Calculated properties

H-terminated 4H-SiC(000-1) (one H per top C atom) after adsorption of 6.1 O per nm², A = 0.98 nm² per surface cell / HSE06//r²SCAN+rVV10 (remark: a rebuilt layer, which a real surface needn't reach; on the hexagonally stacked one of this polytype's two terraces; r2SCAN+rVV10 missed its lab check on level shifts; this coverage is unstable against its neighbours, or a lower structure was missed) / VBM of the upper half of the slab vs. vacuum -4.07 eV / LUMO level of the upper half of the slab relative to vacuum -1.30 eV
initially pristine α-MoO3(010) with HF adsorbed at 7.0 nm⁻², A = 1.29 nm² per surface cell / r²SCAN+rVV10 (remark: a rebuilt layer, which a real surface needn't reach; the slab may be too thin) / VBM of the upper half of the slab vs. vacuum -8.76 eV / LUMO level of the upper half of the slab relative to vacuum -6.10 eV
hydroxyl-terminated monoclinic-phase ZrO2(001) carrying 7.5 bridging OH groups per nm², after 0.9 OH groups per nm² were each replaced by one F, A = 1.07 nm² per surface cell / HSE06//r²SCAN+rVV10 / VBM of the upper half of the slab vs. vacuum -7.98 eV / LUMO level of the upper half of the slab relative to vacuum -2.46 eV
GaN(0001) with a mixed termination of 75% Ga–NH2 and 25% Ga–NH3, after Br replaces 2.9 × 10¹⁴ NH2 per cm², A = 1.05 nm² per surface cell / HSE06//r²SCAN+rVV10 (remark: a rebuilt layer, which a real surface needn't reach; the polar slab has an unscreened field) / VBM of the upper half of the slab vs. vacuum -6.84 eV / LUMO level of the upper half of the slab relative to vacuum -2.79 eV